{"formula": "barium perchlorate (Ba(ClO4)2)", "sg": "Fddd, orthorhombic", "xc": "r2SCAN meta-GGA", "formation energy [eV/atom]": -0.74, "measured": "Ba(ClO4)2 (phase not stated): formation enthalpy -807 kJ/mol (single crystal)"}
{"formula": "MnCoCuGe2", "sg": "Pmma", "xc": "r2SCAN meta-GGA", "formation energy [eV/atom]": -0.09}
{"formula": "monoclinic zinc diphosphide", "xc": "r2SCAN+rVV10", "formation energy [eV/atom]": -0.31, "measured": "ZnP2 (phase not stated): formation enthalpy -101.7 kJ/mol (298 K, relative to white phosphorus)"}
{"formula": "Hf5Sn3", "sg": "P63/mcm, hexagonal", "xc": "r2SCAN meta-GGA", "formation energy [eV/atom]": -0.44}
{"formula": "MgZnSi2P4", "sg": "I-4", "xc": "r2SCANh", "formation energy [eV/atom]": -0.46}
{"formula": "Co4Ir5", "sg": "Immm", "xc": "r2SCAN meta-GGA", "formation energy [eV/atom]": 0.07}
{"formula": "CdZnTeS", "sg": "R3m, rhombohedral", "xc": "r2SCAN+rVV10", "formation energy [eV/atom]": -0.67}
{"formula": "NiMn2V3(PO4)6", "sg": "R3", "xc": "r2SCAN+U", "formation energy [eV/atom]": -2.40}
{"formula": "LaHBr2", "sg": "P63/mmc, hexagonal", "xc": "HSE06+D3", "formation energy [eV/atom]": -1.81}
{"formula": "KBa2O", "sg": "Cmme, orthorhombic", "xc": "r2SCAN+rVV10", "formation energy [eV/atom]": -1.39}
{"formula": "TiTa3", "sg": "Amm2, orthorhombic", "xc": "r2SCAN meta-GGA", "formation energy [eV/atom]": 0.04}
{"formula": "Zn2TeO5", "sg": "C2/c, monoclinic", "xc": "HSE06 hybrid DFT", "formation energy [eV/atom]": -1.25}
{"formula": "La4ZrON4", "sg": "R-3m, rhombohedral", "case": "no spin", "xc": "r2SCAN meta-GGA", "formation energy [eV/atom]": -1.92}
{"formula": "ZrW4O12", "sg": "P21/c, monoclinic", "xc": "r2SCAN+rVV10", "formation energy [eV/atom]": -2.41}
{"formula": "Ni7Be", "sg": "Fm-3m", "xc": "r2SCAN meta-GGA", "formation energy [eV/atom]": -0.07}
{"formula": "Hg3BeTe4", "sg": "I-42m, tetragonal", "xc": "r2SCAN meta-GGA", "formation energy [eV/atom]": -0.25}